First-principles data

At the TM level, SnZnSi₂O₆ [R3, No. 146] shows an average electron effective mass of 0.94 m_e. According to HISS, Ti2ZrMoSe8 [C2/m] (+3% biaxial strain in the (100) plane) has a magnetization M of 0.18 μB/atom. According to HSE06, La₃Cu₂Li₄ [C2/m, No. 12] has a computed energy gap of 0.00 eV. According to r2SCAN+D3(BJ), C13H10N4S5 [C2] (at 2 GPa) (remark: without LO-TO splitting) has a highest phonon wavenumber at q = 0 (without LO–TO splitting) of 3386 cm-1.